Task: estimate the GFN1-xTB (tight binding) result for spinel MgGa2O4 [Fd-3m].
Answer: volume per atom 11.0 Å3/atom

Q: What does DFT (LDA) give for bcc titanium?
A: The DOS within ~0.2 eV of E_F is 2.141 states/eV per atom and the ⟨v_F⟩ is 3.150 10⁵ m/s.

Task: estimate the SevenNet-0 (machine-learned potential) result for Ge2 Hf1 N8 Si3 [No. 5].
Answer: shear modulus (VRH average) 76.58 GPa, modulus of elasticity (Hill average) 198.2 GPa, ν (Hill average) 0.294, longitudinal sound velocity v_l (polycrystalline) 6.889 km s⁻¹, transverse sound velocity v_t of the polycrystalline aggregate 3.723 km s⁻¹ and Debye temperature from elastic constants 553.5 K

Task: estimate the HSE06@PBE result for Mg1 S4 Te2 Zn5 [No. 156] (+4.5% equibiaxial strain in (0001)).
Answer: computed lowest direct band-gap energy E_dir 1.259 eV

Task: estimate the PET-OMAD-S (machine-learned potential) result for Ge1 N4 Si2 [No. 11].
Answer: volume per atom 11.1 Å3/atom

Task: estimate the DFT-PBE result for alpha-lithium aluminate (+0.8% axial strain in the [1-100] direction).
Answer: strain energy per atom 0.563 meV/atom and uniaxial tensile stress (negative in compression) 2.741 GPa

Q: What does DFT-PBEsol give for Hf2 O8 Ta1 Y1 [No. 82]?
A: The computed lowest direct band-gap energy E_dir is 3.937 eV.

Task: estimate the DFT (LDA) result for Al1 C2 W3 [No. 194] (+2.25% biaxial strain in (0001), no Poisson relaxation).
Answer: DOS within ~0.4 eV of E_F 0.615 states/eV per atom and avg. in-plane stress (+ = tension) 12.74 GPa

Q: What does PET-OMat-S (machine-learned potential) give for TaSiC2 [P3m1] (remark: without LO-TO splitting)?
A: The maximum zone-center phonon frequency (no LO-TO splitting) is 766 1/cm.

Q: What does DFT-PBE give for Ge1 Si1 W1 [No. 107] (+1.5% biaxial strain in (001), no Poisson relaxation)?
A: The DOS within ~0.2 eV of E_F is 0.175 states/eV per atom, the ⟨v_F⟩ is 4.549 10⁵ m/s, the strain energy per atom is 9.340 meV/atom and the avg. in-plane stress (+ = tension) is 6.636 GPa.

Task: estimate the DFT (r2SCAN) result for CoNiAu2Sn4 [C2/m].
Answer: volume per atom 19.4 Å3/atom

Task: estimate the DFT-PBEsol result for BC2N [P2221] (-2.4% biaxial strain in the (010) plane).
Answer: strain energy per atom 22.05 meV/atom and avg. in-plane stress (+ = tension) -25.82 GPa